At the r²SCAN level, Mg_Si-P_C in 4H-carborundum [P6_3mc] (4H polytype, 0 charge state, Cs symmetry close to C_3v) shows a mean distance from Mg to 2 C neighbours (for the defect's Mg) of 2.027 Å and a net spin moment of 1 μB.